Formula; System; Method; Remark; Result
Cu(100) with subsurface interstitial B; 1.7 B atoms/nm², most stable site up to 2.15 Å deep; rev-vdW-DF2; "a host atom moved far off its site; metastable, as a structure with a displaced host atom lies lower"; "maximum host-atom displacement 1.32 Å; elastic strain energy stored in the host lattice 1.02 eV"
N at a subsurface interstitial site of the Ni/Si-terminated NiSi(010) surface; axes b < a < c, 1.7 N atoms/nm², most stable site 2.15 to 4.3 Å deep; rev-vdW-DF2; run without spin, though it may be magnetic; "maximum host-atom displacement 0.54 Å; elastic strain energy stored in the host lattice 1.11 eV"
saddle point for F migration into the Pd(111) surface; 1.7 F atoms/nm², between its most stable site on the surface and that 2.15 to 4.3 Å deep; rev-vdW-DF2; the saddle leads to a state with a displaced host atom; "maximum host-atom displacement 4.07 Å; elastic strain energy stored in the host lattice 4.02 eV"
the transition state for diffusion of N into the Al/Ir-terminated IrAl(110) surface; the most weakly bound atom of an adsorbed layer of 5.9 N atoms/nm² (3 per cell), with the others left on the surface, between its most stable site up to 2.15 Å deep and that 2.15 to 4.3 Å deep; rev-vdW-DF2; the layer reconstructs the surface, and other reconstructions may be lower; "Δr_max of the host atoms (due to all N in the cell) 0.75 Å; substrate distortion energy E_dist per cell from all nitrogen atoms combined 2.65 eV"